Simulation summary

With r²SCAN on r²SCAN+rVV10 geometries, we obtain for reacted WF6 (split into F5W (on Hf and O) and F (on Hf)) on clean m-HfO2(-111) (surface coverage 0.76 nm⁻²) (remark: other products may be lower) a change in the vacuum energy level from the adsorbate-free to the adsorbate-covered surface of 1.11 eV.
With r²SCAN on r²SCAN+rVV10 geometries, we obtain for reacted atomic O (turned into CH3O (with CH3 from the slab, on Si)) on CH3-functionalized α-cristobalite SiO2(101) with 4.9 Si–CH3 sites/nm² (surface coverage 0.61 nm⁻²) (remark: other products may be lower) a change in the vacuum energy level from the adsorbate-free to the adsorbate-covered surface of -0.03 eV.
With r²SCAN on r²SCAN+rVV10 geometries, we obtain for the adsorbed product of the step O-H* + (O)2AlCl* → (O)3Al* + HCl (earlier: AlCl3 monomer binds at O-H and loses Cl as HCl, then the grafted group loses Cl as HCl to another O-H) on hydroxylated α-Al2O3(0001) termination with 15.3 μ-OH/nm² (surface coverage 0.73 nm⁻²) (remark: the product may have lower forms) a change in the vacuum energy level from the adsorbate-free to the adsorbate-covered surface of 0.54 eV.
With r²SCAN on r²SCAN+rVV10 geometries, we obtain for the adsorbed product of the step N-H* + AlMe2(OiPr) → N-AlMe(OiPr)* + CH4 on NH2- and NH-covered beta-phase Si3N4(0001) (6.0 and 6.0 per nm², respectively) (surface coverage 0.67 nm⁻²) (remark: the product may have lower forms) a change in the vacuum energy level from the adsorbate-free to the adsorbate-covered surface of 0.33 eV.
Calculations on reacted HCHO (turned into CH3O (with H from the slab, on Si)) on dimerized Si(100) (2×1) with a monolayer of H, one on each dimer atom (surface coverage 0.85 nm⁻²) with r²SCAN on r²SCAN+rVV10 geometries (remark: other products may be lower) yield a change in the vacuum energy level from the adsorbate-free to the adsorbate-covered surface of -0.03 eV.
Calculations on reacted AlMe3 (split into C2H6Al (on O) and CH3 (on Ga)) on amorphous InGaZnO4 with 6.9 OH groups/nm² (surface coverage 0.86 nm⁻²) with r²SCAN on r²SCAN+rVV10 geometries (remark: one small patch, and a learned potential made the glass; the surface is metastable, as it has a lower form; other products may be lower) yield a change in the vacuum energy level from the adsorbate-free to the adsorbate-covered surface of -0.04 eV.
Calculations on reacted acetic acid (split into C2H3O2 (on Zr) and H (on O)) on (-111)-oriented monoclinic ZrO2 after surface hydroxylation (4.5 × 10¹⁴ OH/cm² in bridging sites) (surface coverage 0.75 nm⁻²) with r²SCAN on r²SCAN+rVV10 geometries (remark: other products may be lower) yield a change in the vacuum energy level from the adsorbate-free to the adsorbate-covered surface of 0.00 eV.